DFT results

With r²SCAN, we obtain for AlN [P63mc] (wurtzite structure, under a constant hydrostatic pressure of 8 GPa, in tension along [0001], other stresses relaxed, stress and strain counted from the hydrostatic state) a volume change at 1% tensile strain of 0.6 %, a volume change at 2.5% tensile strain of 1.5 %, a volume change at 5% tensile strain of 3.1 %, a volume change at 7.5% tensile strain of 4.9 %, a volume change at 10% tensile strain of 6.8 % and a volume change at 12.5% tensile strain of 8.8 %.